DFT results

When Sn-119 Mossbauer data on Sn3InZr12 [P4/mmm, no. 123] is calculated with r2SCAN, the average isomer shift relative to CaSnO3 or SnO2 is 1.47 mm/s.